VOF3 (Pna21); r²SCAN+rVV10 shifted to the HSE06 gap; n (E ∥ a, λ = 589 nm): 1.86; index of refraction along b at a wavelength of 589 nm: 1.89; real part of the refractive index for E ∥ c at 589 nm: 1.84
Cs2CuI8 (#2); r²SCAN+rVV10 shifted to the HSE06 gap; principal refractive index at 589 nm (22° from a): 1.04; 589 nm refractive index for polarization 47° off the c-axis: 1.86; refractive index at 589 nm in a direction 43° from the b axis: 4.37
K2Tl2Se2S (C2/m); r²SCAN shifted to the HSE06 gap+SOC; principal refractive index at 589 nm (50° from a): 0.41; 589 nm refractive index for polarization 21° off the c-axis: 2.49; index of refraction along b at a wavelength of 589 nm: 3.17
C12H16Cl2CuN4O4 (#14); r²SCAN+rVV10 shifted to the HSE06 gap; 589 nm refractive index for polarization 12° off the c-axis: 1.52; index of refraction along b at a wavelength of 589 nm: 1.79; principal refractive index at 589 nm (34° from a): 1.80
Cs2Pb3F8 (#12); r²SCAN shifted to the HSE06 gap; principal refractive index at 589 nm (axis close to the bc-plane normal): 1.60; 589 nm refractive index for polarization 6° off the c-axis: 1.63; index of refraction along b at a wavelength of 589 nm: 1.63
SrPuBr4 (#166); r²SCAN+rVV10 shifted to the HSE06 gap; ordinary-ray index of refraction at a wavelength of 589 nm: 2.30; real part of the refractive index for E ∥ c at 589 nm: 2.16
CdGeAsP (#24); r²SCAN shifted to the HSE06 gap; n (E ∥ a, λ = 589 nm): 4.20; index of refraction along b at a wavelength of 589 nm: 4.17; real part of the refractive index for E ∥ c at 589 nm: 4.37
Na2CoFeF8 (Cmmm); r²SCAN+U shifted to the HSE06 gap; n (E ∥ a, λ = 589 nm): 1.60; index of refraction along b at a wavelength of 589 nm: 1.44; real part of the refractive index for E ∥ c at 589 nm: 1.52
K2CaZn2Se4 (C2/m); r²SCAN+rVV10 shifted to the HSE06 gap; 589 nm refractive index for polarization 3° off the c-axis: 2.29; index of refraction along b at a wavelength of 589 nm: 2.33; principal refractive index at 589 nm (axis close to the bc-plane normal): 2.34
Tl2BaSe2 (#166); r²SCAN shifted to the HSE06 gap+SOC; ordinary-ray index of refraction at a wavelength of 589 nm: 3.43; real part of the refractive index for E ∥ c at 589 nm: 3.32
Pb2CuCl6 (#14); r²SCAN+rVV10 shifted to the HSE06 gap; index of refraction along b at a wavelength of 589 nm: 2.11; principal refractive index at 589 nm (9° from a): 2.12; refractive index (589 nm, nearly ⊥ ab plane): 2.20
Nb3SI4Cl3 (#156); r²SCAN+rVV10 shifted to the HSE06 gap; ordinary-ray index of refraction at a wavelength of 589 nm: 2.81; real part of the refractive index for E ∥ c at 589 nm: 2.84
BaSr2Te3 (P-3m1); r²SCAN+rVV10 shifted to the HSE06 gap; ordinary-ray index of refraction at a wavelength of 589 nm: 2.50; real part of the refractive index for E ∥ c at 589 nm: 2.51
SrPaO2N (I4/mcm); r²SCAN shifted to the HSE06 gap+SOC; ordinary-ray index of refraction at a wavelength of 589 nm: 2.09; real part of the refractive index for E ∥ c at 589 nm: 2.42
LiSrBrCl2 (#11); r²SCAN+rVV10 shifted to the HSE06 gap; 589 nm refractive index for polarization 24° off the c-axis: 1.69; index of refraction along b at a wavelength of 589 nm: 1.71; principal refractive index at 589 nm (38° from a): 1.71
NaIn(AsO4)F (C2/c); r²SCAN shifted to the HSE06 gap; real part of the refractive index for E ∥ c at 589 nm: 1.67; refractive index along a* (λ = 589 nm): 1.69; index of refraction along b at a wavelength of 589 nm: 1.70
Y2I2Cl (#12); r²SCAN+rVV10 shifted to the HSE06 gap; index of refraction along b at a wavelength of 589 nm: 1.98; refractive index along a* (λ = 589 nm): 2.11; real part of the refractive index for E ∥ c at 589 nm: 2.68
Sr2Cu2NpS5 (#12); r²SCAN shifted to the HSE06 gap; principal refractive index at 589 nm (axis close to the bc-plane normal): 2.71; index of refraction along b at a wavelength of 589 nm: 3.17; 589 nm refractive index for polarization 5° off the c-axis: 3.62
Ba2CdAsP (#36); r²SCAN+rVV10 shifted to the HSE06 gap; n (E ∥ a, λ = 589 nm): 3.72; index of refraction along b at a wavelength of 589 nm: 3.58; real part of the refractive index for E ∥ c at 589 nm: 3.67
Rb2PuSi3O9 (#176); r²SCAN shifted to the HSE06 gap; ordinary-ray index of refraction at a wavelength of 589 nm: 1.62; real part of the refractive index for E ∥ c at 589 nm: 1.67
BaSiAs2 (#15); r²SCAN+rVV10 shifted to the HSE06 gap; index of refraction along b at a wavelength of 589 nm: 3.49; n (E ∥ a, λ = 589 nm): 3.49; n(589 nm, E ⊥ ab): 3.53
Fe5Sn(PO4)6 (#146); r²SCAN+U shifted to the HSE06 gap; ordinary-ray index of refraction at a wavelength of 589 nm: 1.91; real part of the refractive index for E ∥ c at 589 nm: 1.96
CaWO4 (#14); r²SCAN shifted to the HSE06 gap; index of refraction along b at a wavelength of 589 nm: 2.29; principal refractive index at 589 nm (36° from a): 2.32; 589 nm refractive index for polarization 54° off the c-axis: 2.41 [experiment: CaWO4 (tetragonal, I41/a): refractive index 1.9195 (single crystal, at 589 nm, in the basal plane, 298 K)]
K2SmMoO4(PO4) (#73); r²SCAN shifted to the HSE06 gap; n (E ∥ a, λ = 589 nm): 1.73; index of refraction along b at a wavelength of 589 nm: 1.76; real part of the refractive index for E ∥ c at 589 nm: 1.73